Calculated properties

SnWS$_{5}$ (C2) by DFT-PBEsol (remark: doubtful: the gap is so narrow that the bands may be inverted) → electron effective mass 0.21 m_e
trigonal K$_{1.5}$Na$_{0.5}$SeO$_{4}$, +1.5% axial strain in the [1$\bar{1}$00] direction by SCAN → electron effective mass 0.56 m_e
Ca$_{2}$AsCl (P3m1) by GLLB-SC → electron effective mass 0.73 m_e
SnSi$_{2}$Ge$_{3}$ (Cc), -1.5% isotropic strain within the (001) plane by r²SCAN+rVV10 → electron effective mass 0.29 m_e